First-principles data

At the r²SCAN+rVV10 level, tetragonal TcKF<sub>6</sub> (#132) shows a ΔE<sub>f</sub> of -2.61 eV/atom.